ZrSi2O6 [C2, #5]
functional: PBE
computed band gap: 5.14 eV

GaTe, isolated sheet, using the GaSe cell parameters
functional: HSE06
electron affinity: 3.40 eV

Ti2ZrVSi4 [Pmmm, #47], using the Ti2TaVSi4 cell parameters
functional: r²SCAN
density of states within about 0.2 eV of the Fermi level: 0.477 states/eV per atom

Ni3Al5 [P4/mmm, #123]
functional: LDA
remark: doubtful: the k-mesh, or the interpolation on it, may be too coarse
density of states within about 0.2 eV of the Fermi level: 0.284 states/eV per atom